According to DFT-HSE06, NpS2Cl2 (space group C2/m) has a calculated least direct gap of 1.97 eV.

At the DFT-HSE06 level, CaYbH2Cl2 (space group P4mm) shows a calculated least direct gap of 2.65 eV, a calculated band gap with spin-orbit coupling of 2.01 eV and a calculated least direct gap with spin-orbit coupling of 2.04 eV.

According to DFT-HSE06, Gd2W2O9 (space group P21/c) has a calculated least direct gap of 4.74 eV and a calculated band gap with spin-orbit coupling of 4.71 eV.

According to DFT-r2SCAN, Ag2Sc2US6 (space group C2/m) has a calculated least direct gap of 0.88 eV and a calculated band gap with spin-orbit coupling of 0.78 eV.